Compound & Functional & Remark & E_ads (vs. isolated atom, negative = bound) [eV] \\
\hline
individual Pt atom on the (100) surface of Al & RPBE & the same calculation in r2SCAN+rVV10 missed its lab check on metal adatoms; the adatom is partly embedded, or the surface buckles under it & -6.836 \\
isolated tantalum adatom on the (0001) surface of cobalt subjected to 1.5% tensile biaxial strain & r²SCAN+rVV10 & this method missed its lab check on metal adatoms & -6.545 \\
a single Ti adatom on Ni(111) under 1.5% of biaxial compression & r²SCAN+rVV10 & this method missed its lab check on metal adatoms & -4.894 \\
single Ti atom adsorbed on Ag(111) at a biaxial strain of −3% & PBEsol & the same calculation in r2SCAN+rVV10 missed its lab check on metal adatoms & -2.978 \\
isolated silver adatom on the (110) surface of tungsten subjected to 1.5% tensile biaxial strain & PBEsol & the same calculation in r2SCAN+rVV10 missed its lab check on metal adatoms & -3.152 \\
a single Ru adatom on Cu(111) with Cr in a quarter of its top layer & PBEsol & the same calculation in r2SCAN+rVV10 missed its lab check on metal adatoms; the program warned about an electronic state; functionals disagree on its spin; the added element's arrangement is assumed & -5.619 \\
individual N atom on the (0001) surface of Zn & PBEsol & not checked against measurements & -4.408 \\
isolated Zn adatom on Cl-passivated Si(111) with one Cl per top-layer Si atom & HSE06+D3(BJ)//r²SCAN+rVV10 & the same calculation in r2SCAN+rVV10 missed its lab check on metal adatoms & -0.196 \\
individual Nb atom on the (100) surface of Fe & RPBE & the same calculation in r2SCAN+rVV10 missed its lab check on metal adatoms; functionals disagree on its spin & -5.537 \\
isolated Ge atom on Ru(0001) precovered with 1 ML of fcc-site H & rev-vdW-DF2 & not checked against measurements & -3.855 \\
single Ti atom adsorbed on Au(111) at a biaxial strain of −1.5% & PBEsol & the same calculation in r2SCAN+rVV10 missed its lab check on metal adatoms; the adatom is metastable, as it's lower once it enters or rearranges the surface & -4.160 \\
single Au adatom on single-layer MoS₂ with its in-plane lattice constant expanded by 1.5% in both directions & HSE06+D3(BJ)//r²SCAN+rVV10 & the same calculation in r2SCAN+rVV10 missed its lab check on metal adatoms & -0.948 \\
one adsorbed F atom on the bare (110) surface of InP & HSE06+D3(BJ)//r²SCAN+rVV10 & not checked against measurements & -3.117 \\
one adsorbed gold atom on a dimerized Ge(100)-(2×1) surface whose dimer atoms each carry a single hydrogen atom & PBEsol & the same calculation in r2SCAN+rVV10 missed its lab check on metal adatoms; the adatom is metastable, as it's lower once it enters or rearranges the surface & -2.200 \\
individual Ge atom on the (0001) surface of Ti & r²SCAN+rVV10 & not checked against measurements & -4.735 \\
individual Sb atom on the (111) surface of Ir & PBEsol & not checked against measurements & -4.970 \\
isolated W atom adsorbed on Rh(111) covered by two pseudomorphic Cu overlayers & RPBE & the same calculation in r2SCAN+rVV10 missed its lab check on metal adatoms; the adatom is metastable, as it's lower once it enters or rearranges the surface; it's partly embedded in the top layer; the program warned about an electronic state; functionals disagree on its spin; the added element's arrangement is assumed & -2.722 \\
single H adatom on bare CoSi2(111), ending in a Si-Co-Si trilayer & rev-vdW-DF2 & not checked against measurements & -2.891 \\
isolated Ru atom adsorbed on Ta(110) covered by two pseudomorphic Ti overlayers & RPBE & the same calculation in r2SCAN+rVV10 missed its lab check on metal adatoms; the added element's arrangement is assumed & -6.279 \\
isolated W adatom on a 1T-HfSe₂ monolayer & rev-vdW-DF2 & the same calculation in r2SCAN+rVV10 missed its lab check on metal adatoms & -4.830 \\
one adsorbed Sb atom on the bare (110) surface of RuAl & RPBE & not checked against measurements & -3.594 \\
individual Zr atom on the (0001) surface of Os & r²SCAN+rVV10 & this method missed its lab check on metal adatoms & -7.349 \\
one adsorbed Ti atom on the bare (100) surface of TaC & RPBE & the same calculation in r2SCAN+rVV10 missed its lab check on metal adatoms; functionals disagree on its spin & -3.324 \\
a single Hf adatom on bare β-Si3N4(0001) & HSE06+D3(BJ)//r²SCAN+rVV10 & the same calculation in r2SCAN+rVV10 missed its lab check on metal adatoms; the adatom is metastable, as it's lower once it enters or rearranges the surface; the surface is metastable, as it has a lower form & -8.417 \\